Computed values

| compound | space group | case | functional | remark | result |
|---|---|---|---|---|---|
| monoclinic HfO2 | #14 | Ni substituting for Hf, charge -1, spin 1/2, about C1 symmetry, nucleus: O with 1 Ni at 2.02 Å and 3 Hf at 2.16 to 2.26 Å, 2.02 Å from the atom with the most spin | HSE06 hybrid DFT | the ground state is unsure | isotropic ¹⁷O HFCC -2.15 MHz; b(¹⁷O) in A∥ = a + 2b 5.67 MHz; nuclear quadrupole coupling constant of ¹⁷O -3.84 MHz; EFG asymmetry parameter η 0.20; Voronoi atomic spin population ρ -0.039 electrons; PAW-sphere p spin population of the atom -0.034 electrons |
| alpha-quartz SiO2 | #154 | defect pair of Al substituting for Si and interstitial Cu, charge +1, spin 1/2, about C1 symmetry, nucleus: O with 2 Si at 1.63 to 1.64 Å, 2.62 Å from the atom with the most spin | DD-PBE0 on HSE06 geometries | - | isotropic ¹⁷O HFCC -9.85 MHz; b(¹⁷O) in A∥ = a + 2b -2.06 MHz; nuclear quadrupole coupling constant of ¹⁷O -5.03 MHz; Voronoi atomic spin population ρ 0.009 electrons |